First-principles data

GGA-PBEsol predicts that the band of the Si-O stretch of OH bonded to Hf and Si (one mode per cell) at the reacting site after the step Hf-O-H* + SiMe3(NMe2) → Hf-O-SiMe3* + HNMe2 (earlier: HfCl4 binds at O-H and loses Cl as HCl, then H2O replaces the grafted group's Cl with OH, releasing HCl (three times)) on α-cristobalite SiO2(101) with 4.9 single silanols per nm² (1.6 nm² cell) (remark: another conformer than in r2SCAN+rVV10; the product may have lower forms) has a bond length averaged over the stretching bonds of 1.676 angstrom. rev-vdW-DF2 gives the band of the antisymmetric C-H stretch of CH3 bonded to O (4 modes per cell) at the reacting site after the step N-H* + SiPh(OMe)3 → N-SiPh(OMe)2* + MeOH on β-Si3N4(0001) with NH2 and NH coverages of 6.0 and 6.0 nm⁻² (1.5 nm² surface cell) (remark: the product may have lower forms) a bond length averaged over the stretching bonds of 1.103 angstrom. rev-vdW-DF2 predicts that the band of the O-H stretch of weakly hydrogen-bonded OH bonded to two Al (3 modes per cell) at the reacting site after the step O-H* + HfBr4 → O-HfBr3* + HBr on (0001)-oriented α-Al2O3 with a hydroxylated surface (15.3 bridging OH sites/nm²) (1.4 nm² surface cell) (remark: the product may have lower forms) has a bond length averaged over the stretching bonds of 0.977 angstrom. r²SCAN+rVV10 predicts that the band of the O-H stretch of hydrogen-bonded OH bonded to Ga and In (one mode per cell) at the reacting site before the step O-MoO2Cl* + H2O → O-MoO2(OH)* + HCl (earlier: MoO2Cl2 binds at O-H and loses Cl as HCl) on a-InGaZnO4 terminated by OH at an areal density of 6.9 nm⁻² (1.2 nm² surface cell) (remark: one small patch, and a learned potential made the glass) has a bond length averaged over the stretching bonds of 0.983 angstrom, a Cartesian IFC between the bonded atoms in the bond direction of 39.7 eV/Å² and a H-bond length d(H···O) of 1.75 angstrom. rev-vdW-DF2 predicts that the band of the Si-H stretch of SiH bonded to three Si (one mode per cell) beside the reacting site before the step H2O(g) → OH* + H* (at the two atoms of one dimer (bare Si and bare Ge)) on otherwise hydrogen-saturated 2×1 silicon (001) surface (2.4 nm² surface cell) has a bond length averaged over the stretching bonds of 1.505 angstrom. rev-vdW-DF2 gives the band of the antisymmetric Ru-C stretch of CH bonded to two C and Ru (mixed with the skeletal bend at CH bonded to two C and Ru; 2 modes per cell) at the reacting site after the step RuCp2 → Ru(C5H5)* + C5H5* on Ru(0001)-(2×2)-O (hcp hollow, 1/4 ML) (1.0 nm² surface cell) (remark: another conformer than in r2SCAN+rVV10; the product may have lower forms) a bond length averaged over the stretching bonds of 2.186 angstrom. rev-vdW-DF2 predicts that the band of the C-H stretch of CH bonded to two C and O (one mode per cell) at the reacting site after the step AlMe2(OiPr) → AlMe(OiPr)* + Me* on bare molybdenum (110) substrate (1.1 nm² surface cell) (remark: the product may have lower forms) has a bond length averaged over the stretching bonds of 1.123 angstrom. r²SCAN+rVV10 gives the band of the O-H stretch of weakly hydrogen-bonded OH bonded to three La (the lower in wavenumber of 2 such; one mode per cell) at the reacting site before the step O-H* + O-HfCl3* → (O)2HfCl2* + HCl (earlier: HfCl4 binds at O-H and loses Cl as HCl) on hydroxylated hexagonal La2O3(0001) with 10.0 × 10¹⁴ OH per cm² (1.2 nm² surface cell) (remark: one of several forms of this termination) a bond length averaged over the stretching bonds of 0.969 angstrom, a Cartesian IFC between the bonded atoms in the bond direction of 46.7 eV/Å² and a H-bond length d(H···Cl) of 2.49 angstrom.